DD-r2SCANH gives Cs2NaAsBr2Cl4 (I4/mmm) a theoretical direct band gap of 5.014 eV. M11-L predicts that monoclinic Cu$_{4}$Ca$_{2}$Te$_{3}$Se (Cm) (at 6 GPa) has a theoretical direct band gap of 1.761 eV. HSE06 predicts that tetragonal AlMg$_{2}$AgTe$_{4}$ (I$\bar{4}$2m) (at 1.5 GPa) has a theoretical direct band gap of 2.780 eV. Experiment gives unstrained ZnSe (wurtzite, P63mc) a band gap of 2.8 eV (0 K, direct). HSEsol gives hexagonal zinc selenide (+1% uniaxial strain along [1-100]) a theoretical direct band gap of 2.276 eV. HISS gives monoclinic InTl$_{2}$Sc$_{3}$Te$_{6}$ (C2/m) a theoretical direct band gap of 0.992 eV. M05-2X predicts that CaAgAs (F-43m) has a theoretical direct band gap of 2.775 eV. As measured, unstrained GaS (P63/mmc) has a smallest direct gap of 2.8 eV (298 K, approximate one-photon absorption edge). PBE0-1/3 gives β-gallium(II) sulfide (+2.25% shear strain between [1-100] and [11-20]) a theoretical direct band gap of 4.077 eV. PBEsol gives orthorhombic Al$_{2}$PTaO$_{8}$ (Cmmm) a theoretical direct band gap of 1.413 eV. HSE06 predicts that orthorhombic Cd$_{2}$Mg$_{2}$CsAs$_{3}$ (Pmmm) (on the lattice of CsMg2Zn2As3) has a theoretical direct band gap of 1.194 eV. HSE06 predicts that CaCu2SiSe4 (I-42m) has a theoretical direct band gap of 2.455 eV, a directional harmonic mean hole mass ⟨1/m$_{h}$*⟩⁻¹ of 0.641 m_e, an arithmetic mean of the Voigt and Reuss shear moduli of 14.19 GPa, a modulus of elasticity (Hill average) of 38.95 GPa, an elastic tensor component C$_{11}$ of 84.89 GPa and an elastic tensor component C$_{12}$ of 55.62 GPa. MGGAC predicts that InGa2BN4 (R3m) has a theoretical direct band gap of 1.418 eV. GW (G0W0 from r2SCAN) gives cubic InPtNb (F$\bar{4}$3m) a theoretical direct band gap of 1.029 eV.